r2SCAN+rVV10 gives As2BaCu(110) (space group Cmcm) a surface energy per unit area of 0.8 J/m^2. DFT (r2SCAN) gives Al2Ca5O14Si3(011) (space group P1) a surface energy per unit area of 1.2 J/m^2. r2SCAN+rVV10 gives Ba5Ga4Se10 (space group Fmm2) a shear elastic modulus of 23 GPa and an elastic modulus (E) of 58 GPa. DD-RSH-CAM with spin-orbit coupling gives AlN3SiSr (space group Cc) a theoretical difference between the lowest direct and fundamental band gaps (E_dir − Eg) in DD-RSH-CAM of 0.14 eV. r2SCAN+rVV10 predicts that Hg8In3K3(130) (space group Immm) has an E_vac − EF of 3.4 eV. the study of adsorption in HSE06 (starting from r2SCAN's structures) predicts that C49 hafnium digermanide(010) (slab: large) has a DFT-HSE06 adsorption energy of atomic sulfur of -1.17 eV. r2SCAN+U gives samarium chromite (space group Pnma) (remark: 4f moments left out) a net spin moment of 0.0 Bohr magnetons per atom. DFT (r2SCAN) gives Au3KMg2(221) (space group Cmcm) (remark: perhaps lowered by a distortion) a surface energy per unit area of 0.6 J/m^2.